crystal	symmetry	method	result
RbCmSe2	R-3m	hybrid DFT (HSE06)	calculated E_g (direct) 2.81 eV; calculated band gap with SOC 2.57 eV
monoclinic TlCeAlS4	P21/m	r2SCAN+rVV10	density of states effective mass for electrons 22 mₑ; effective DOS N_c (T = 300 K) 2.5e+21 per cm³; ΔE to next CB 0.00 eV; hole effective mass 0.68 mₑ; hole DOS effective mass 1.2 mₑ; effective density of states at the valence band edge at 300 K 3.1e+19 per cm³
cubic In4GeSe4	Pa-3	r2SCAN+rVV10	band-gap shift per unit pressure 57.2 meV/GPa; calculated hydrostatic deformation potential of the gap (dE_g/dlnV) -1.90 eV; calculated dE_g^dir/d ln V -1.90 eV; bulk modulus under hydrostatic loading 33.2 GPa
cubic Ag3HfTe4	P-43m	r2SCAN+rVV10	unscreened Drude ħω_p 2.21 eV; energy of the lowest-lying plasmon 13.08 eV; solar absorptivity of the opaque material 75 %; daylight transmittance of a 10 nm film 84 %; mean ε2 over 800–2500 nm (interband only, no Drude term) 3.9
Zr2Co3Ga5	Ibam	DFT (r2SCAN)	nearest-neighbour bond length d(Co–Ga) 2.31 Å; nearest-neighbour bond length d(Zr–Co) 2.80 Å
monoclinic NbVPd4	C2/m	DFT (r2SCAN)	formation energy -0.37 eV/atom
monoclinic La3FeC4	C2/m	DFT (r2SCAN)	elastic tensor component C46 14.3 GPa
tetragonal CaBi2F8	I4/mmm	r2SCAN shifted to the HSE06 gap	direct absorption onset at α = 1 μm⁻¹ 6.36 eV; calculated absorption edge offset above E_g 1.22 eV; direct absorption onset at α = 10 μm⁻¹ 6.78 eV; coefficient of direct absorption for 589 nm light 0.00 per μm; ideal solar conversion efficiency of a 0.5 micron thick PV cell without phonon-assisted absorption 0.0 %
orthorhombic Ca4Bi6O13	Amm2	r2SCAN shifted to the HSE06 gap	direct absorption onset at α = 1 μm⁻¹ 3.21 eV; calculated absorption edge offset above E_g 0.31 eV; direct absorption onset at α = 10 μm⁻¹ 3.49 eV; coefficient of direct absorption for 589 nm light 0.00 per μm; ideal solar conversion efficiency of a 0.5 micron thick PV cell without phonon-assisted absorption 2.6 %
orthorhombic RbH2AsO4	Fdd2	hybrid DFT (HSE06)	calculated electronic band gap 6.05 eV
monoclinic TlCuCrS3	P21/m	DFT (r2SCAN)	magnetisation μ_0M 0.22 T; P(E_F) 48 %
trigonal Cs2LiVCl6	P-3m1	r2SCAN+U+rVV10	bulk modulus B 20 GPa
orthorhombic KCuPO4	Cmce	r2SCAN+U	oxygen 2p occupation number per atom 5.1; occupied O 2p band centre relative to the VBM -2.89 eV
triclinic Fe13Ti7O30	P1	r2SCAN+U	energy above the convex hull 28 meV/atom; crystal density 4.90 g/cm3
rhombohedral TaPd12Cu6	R-3	DFT (r2SCAN)	plasma frequency 3.46 eV; √⟨v_F²⟩ 4.40 ×10⁵ m/s; interconnect figure of merit ρλ 19.8 ×10⁻¹⁶ Ω m²; minimum plasma energy ħω_p 3.14 eV; highest plasma frequency ω_p in any direction 4.02 eV; resistivity scaling figure of merit ρλ for the best axis 15.2 ×10⁻¹⁶ Ω m²
orthorhombic Sr3MgGe2	Ibam	DFT (r2SCAN)	elastic tensor component C11 41.2 GPa; elastic tensor component C12 29.1 GPa; elastic tensor component C13 13.5 GPa; elastic tensor component C22 53.3 GPa; elastic tensor component C23 27.5 GPa; elastic tensor component C33 51.5 GPa